Computed values

| formula | symmetry | system | theory | remark | result |
|---|---|---|---|---|---|
| double perovskite IrZnLa2O6 | - | - | r2SCAN | - | lattice vibrational free energy at 50 K 54 meV atom⁻¹; lattice vibrational free energy at 100 K 52 meV atom⁻¹; lattice vibrational free energy at 200 K 40 meV atom⁻¹; lattice vibrational free energy at 298 K 19 meV atom⁻¹; lattice vibrational free energy at 600 K -82 meV atom⁻¹; lattice vibrational free energy at 1000 K -273 meV atom⁻¹ |
| CaSn4Te5 | Immm | at 300 K | r2SCAN+rVV10 | - | median speed of heat-carrying phonons along the highest-κ direction 1.3 km s⁻¹; median τph (heat carriers, highest-κ direction) 1.7 ps |
| PbSbF7 | P-1 | holes in the valence band | r2SCAN+SOC | The holes are so heavy that they may hop rather than move in bands, which the calculation assumes | S (300 K, doping 1e+18 cm⁻³) 675 μV/K; S (300 K, doping 1e+19 cm⁻³) 477 μV/K; S (300 K, doping 1e+20 cm⁻³) 282 μV/K; S (300 K, doping 1e+21 cm⁻³) 106 μV/K |
| chalcopyrite CdSiAs2 | I-42d | - | r2SCAN | - | rms thermal displacement of Cd atoms parallel to c at 298 K 0.128 Å; u_rms,⊥c(Cd, 298 K) 0.119 Å; rms thermal displacement of Si atoms parallel to c at 298 K 0.089 Å; u_rms,⊥c(Si, 298 K) 0.090 Å; rms thermal displacement of As atoms parallel to c at 298 K 0.100 Å; u_rms,⊥c(As, 298 K) 0.093 Å |
| SnZrScC | P63mc | - | r2SCAN | - | temperature coefficient of resistivity at room temperature 0.41 % per K; ρ(77 K) 2.1 uOhm cm; electrical resistivity ρ at room temperature of a 8 nm wire oriented along the most favourable of the three axes 24 uOhm cm; current-weighted electron mean free path at room temperature 14 nm; τ_Drude (300 K) 21 fs; electronic heat conductivity λe at room temperature by the Wiedemann–Franz–Lorenz law 42 W/(m·K) |
| Sc6TeO12 | R-3 | at 300 K | r2SCAN | - | intragranular κ_lat along the a axis (grain size 100 nm) 4.5 W/(m·K); b-axis κph within one 100 nm crystallite 4.5 W/(m·K); intragrain lattice thermal conductivity along c for a grain size of 100 nm 5.8 W/(m·K) |
| CaO2H2-II | - | holes in the valence band | HSE06+SOC | - | maximum power factor divided by relaxation time at room temperature 24 ×10¹⁰ W/(m K² s); maximum power factor divided by relaxation time at 600 K 38 ×10¹⁰ W/(m K² s); maximum power factor divided by relaxation time at 900 K 42 ×10¹⁰ W/(m K² s) |
| SrYAl3O7 | Cmm2 | - | r2SCAN | signs depend on the cell's orientation | lattice contribution to the linear electro-optic coefficient r33 0.57 pm/V; lattice contribution to the linear electro-optic coefficient r13 0.36 pm/V; lattice contribution to the linear electro-optic coefficient r51 0.12 pm/V; lattice contribution to the linear electro-optic coefficient r23 0.32 pm/V; lattice contribution to the linear electro-optic coefficient r42 -0.04 pm/V |